Calculated properties

We ran r²SCAN+rVV10 on Li2TlMgSbSe4 (space group P63mc) and found that its ΔHf is -0.9 eV per atom. When ScCuSb (space group R3m) is calculated with r2SCAN, the mean atomic volume is 20 Å³/atom. We ran r2SCAN on GdAgCd10O8S4 (space group P1) and found that its compression modulus is 82 GPa. When SrCa2F6 (space group P-6) is calculated with HSE06, the calculated direct gap Eg^dir is 9.24 eV.